Computed values

Compound	Space group	Method	Formation enthalpy [eV atom⁻¹]
CeCrF6	I4/m	DFT (r2SCAN)	-3.70